Simulation summary

Calculations on Ga8P4As3Sb (space group P3m1) (+2% uniaxial strain along [11-20]) with GFN1-xTB (tight binding) yield an average volume per atom of 24 Å3/atom.
With rVV10, we obtain for C14H10P4 (space group P-1, No. 2) a harmonic average of the effective mass of holes over crystal directions of 1.663 mₑ, a polycrystalline shear modulus in the Voigt-Reuss-Hill approximation of 3.80 GPa, a Hill Young's modulus E_H of 10.39 GPa and a polycrystalline Poisson's ratio ν (Hill average) of 0.368.
With PBEsol, we obtain for SrInAs (space group P-6m2, No. 187) (remark: doubtful: the cell is unstable against strain in DFT) a single-crystal elastic constant C11 of 54.00 GPa, a single-crystal elastic constant C12 of 76.70 GPa, a single-crystal elastic constant C13 of 13.51 GPa, a single-crystal elastic constant C33 of 54.58 GPa and a single-crystal elastic constant C44 of 22.60 GPa.
With HSE06, we obtain for C3H6CrN2O6 (space group P2_1/m, No. 11) (0.5 GPa) a calculated minimum direct band gap of 2.851 eV.
Calculations on Cs2ScI5 (space group P4/mmm, No. 123) with PBEsol (remark: doubtful) yield a harmonic average of the effective mass of holes over crystal directions of 0.783 mₑ.
Calculations on Mn2Fe3Pt5 (space group P4/mmm, No. 123) (at the lattice parameters of Mn2Fe3Ni5) with PBEsol (remark: doubtful) yield a net magnetic moment μ of 0.4 μB/atom.
Calculations on NbCo3 (space group Fm-3m) (on the lattice of NbCu3) with r2SCAN yield an electronic density of states near the Fermi level (within about 0.2 eV) of 1.062 states/eV per atom, a Fermi velocity averaged over the Fermi surface of 2.221 10⁵ m/s, a spin polarization P close to the Fermi level of -29.63 % and a max. atomic spin moment m_s of 2.028 μB.
Calculations on CrTl (space group Fd-3m) with WC yield an average volume per atom of 20 Å3/atom.
With GFN1-xTB (tight binding), we obtain for SnSi4C5 (space group P3m1) a v_t (polycrystal) of 5.419 km s⁻¹ and a Debye temperature from elastic constants of 789.6 K.
Calculations on Pb2GeO4 (lead orthogermanate) (space group I4/mmm, No. 139) (16 GPa) with r2SCAN yield an average electron effective mass of 0.27 mₑ.
Calculations on Rb2AuBi (space group Cmcm) with r2SCAN (remark: without LO-TO splitting) yield a top zone-centre optical mode of 148 1/cm.
Calculations on Mg2Pb3S3Se2 (space group Imm2, No. 44) with r2SCAN yield an average volume per atom of 24 Å3/atom.